Crystal & Symmetry & Method & Result & measured \\
\hline
LiMgAs & F-43m & r2SCAN & ρ 3.02 g/cc; formation energy with respect to competing phases -88 meV/atom; crystal binding energy relative to isolated atoms 2.95 eV per atom & - \\
Lu$_{3}$Cu$_{4}$Sn$_{4}$ & Immm & r2SCAN & ρ 9.59 g/cc; formation energy with respect to competing phases 36 meV/atom; crystal binding energy relative to isolated atoms 4.25 eV per atom; DOS at E$_{F}$ 0.20 per eV per atom & - \\
Ho$_{8}$Cr$_{7}$MoO$_{32}$ & I222 & r²SCAN+U & ρ 6.04 g/cc; formation energy with respect to competing phases 14 meV/atom & - \\
silver metagermanate (Ag$_{2}$GeO$_{3}$) & P2$_{1}$2$_{1}$2$_{1}$ & PBEsol & ρ 6.64 g/cc; formation energy with respect to competing phases 60 meV/atom & - \\
monoclinic zinc diarsenide & - & r2SCAN & ρ 5.12 g/cc; formation energy with respect to competing phases -91 meV/atom; crystal binding energy relative to isolated atoms 2.63 eV per atom & density 5.08 g/cm³ \\
LiSr2NiN2 & Pmmm & r2SCAN & ρ 4.27 g/cc; formation energy with respect to competing phases -3 meV/atom & - \\
K2Sn2O3 & I213 & r²SCAN+rVV10 & ρ 4.26 g/cc; formation energy with respect to competing phases -50 meV/atom; crystal binding energy relative to isolated atoms 4.11 eV per atom & K2Sn2O3 (rhombohedral, R-3m): density 3.98 g/cm³ \\
TcGaSi & I4mm & r2SCAN & ρ 8.02 g/cc; formation energy with respect to competing phases 51 meV/atom; crystal binding energy relative to isolated atoms 5.04 eV per atom & - \\